La2YCu3O6 (space group No. 12) | HSE06 | excess enthalpy over a mechanical mixture of R-3m YCuO2 and R-3m LaCuO2: 8.839 meV atom⁻¹